Simulation summary

bare bixbyite Y2O3(111), recoil ejection of O from the surface, kick 25° from the outward normal at a random open azimuth to the O atom, which has 3 O-Y bonds to the surface and is outermost, 1.94 nm² cell at 0 K, one trajectory after a recoil of 12.43 eV; r2SCAN molecular dynamics; E⊥(O) at t = 52.48 fs 1.51 eV; E⊥(O) at t = 64.73 fs 1.26 eV